First-principles data

r2SCAN+D3(BJ) gives 3R-NbS2 a reflectance at 589 nm of 25.64 %, a refractive index at 589 nm of 3.022, an extinction coefficient at 589 nm of 0.285, a refractive index at 193 nm of 1.974 and an extinction coefficient at 193 nm of 2.160.

DFT-r2SCAN gives Ti4N5 [I4/m] (under +3.6% shear between [110] and [001]) a reflectance at 589 nm of 39.87 %, a refractive index at 589 nm of 3.583, an extinction coefficient at 589 nm of 1.682, a refractive index at 193 nm of 2.170 and an extinction coefficient at 193 nm of 1.973.

DFT-r2SCAN gives YPd2Pb2 [I4/mmm] a reflectance at 589 nm of 45.36 %, a refractive index at 589 nm of 2.580, an extinction coefficient at 589 nm of 2.464, a refractive index at 193 nm of 1.145 and an extinction coefficient at 193 nm of 2.147.

DFT-r2SCAN predicts that ordered Ba0.25Sr0.75O2 [Pmm2] (under +3.38% shear between [001] and [100]) has a reflectance at 589 nm of 7.199 %, a refractive index at 589 nm of 1.733, an extinction coefficient at 589 nm of 0.000, a refractive index at 193 nm of 1.976 and an extinction coefficient at 193 nm of 0.148.

DFT-r2SCAN gives LaIrSbO6 [P312] (ε_biax = -4.5% in the (0001) plane, all other strains zero) a reflectance at 589 nm of 13.72 %, a refractive index at 589 nm of 2.177, an extinction coefficient at 589 nm of 0.008, a refractive index at 193 nm of 2.900 and an extinction coefficient at 193 nm of 1.070.

DFT-PBEsol predicts that YAu2SnAl [P4/nmm] (remark: doubtful) has a reflectance at 589 nm of 53.30 % and an extinction coefficient at 589 nm of 3.123.

AM05 gives CoB [Pnma] a reflectance at 589 nm of 62.06 %, a refractive index at 589 nm of 2.857, an extinction coefficient at 589 nm of 3.905, a refractive index at 193 nm of 2.135 and an extinction coefficient at 193 nm of 1.964.

DFT-PBEsol gives Bi5GeS4 [I4/m] a reflectance at 589 nm of 70.70 %, a refractive index at 589 nm of 2.577, an extinction coefficient at 589 nm of 4.731, a refractive index at 193 nm of 1.227 and an extinction coefficient at 193 nm of 1.385.